formula, case, theory, remark, quadrupole coupling C_Q of ⁷¹Ga [MHz]
glassy InGaZnO4, "Ga atom (bonded to 4 O; 2.69 Å from the defect) at interstitial H (charge -1; as H on metal; nearest metals Ga at 1.8 Å, In at 1.9 Å, Ga at 2.7 Å, Zn at 3.0 Å and In at 3.1 Å)", HSE06 on r2SCAN geometries, "such values missed their lab check; a learned potential made the glass; usually not the lowest form at this charge; the sign means little, as η is near 1", 19.6